Simulation summary

Task: estimate the MACE-MPA-0 (machine-learned potential) result for LaAlFe2O6 [R32].
Answer: highest Gamma-point phonon wavenumber of the calculated cell 614.3 1/cm

Task: estimate the PBE+D3(BJ) result for S [P3121].
Answer: highest Gamma-point phonon wavenumber of the calculated cell 464.3 1/cm

Q: What does DFT (PBE) give for Al2PSb [R3m]?
A: The highest Gamma-point phonon wavenumber of the calculated cell is 404.0 1/cm.

Q: What does PET-OMat-S (machine-learned potential) give for YInN2 [P4/mmm]?
A: The highest Gamma-point phonon wavenumber of the calculated cell is 454.7 1/cm and the enthalpy of mixing ΔH_mix from the Fm-3m end members YN and InN is 30.79 meV/atom.

Q: What does PET-OMat-S+D3(BJ) (machine-learned potential) give for Cd3Hg3Be5ZnS12 [P31m]?
A: The highest Gamma-point phonon wavenumber of the calculated cell is 607.0 1/cm and the enthalpy of mixing ΔH_mix from the P3m1 end members CdHgZn2S4 and CdHgBe2S4 is -0.291 meV/atom.

Q: What does DFT (PBE) give for BaSrZrPbO6 [F-43m]?
A: The highest Gamma-point phonon wavenumber of the calculated cell is 747.5 1/cm.

Q: What does DFT (PBE) give for CuAu-I-type Ga2SbAs?
A: The highest Gamma-point phonon wavenumber of the calculated cell is 227.2 1/cm and the enthalpy of mixing ΔH_mix from the F-43m end members GaAs and GaSb is 30.80 meV/atom.

Q: What does DFT (PBE) give for Zr2TiGeO8 [Pmmm]?
A: The highest Gamma-point phonon wavenumber of the calculated cell is 773.1 1/cm.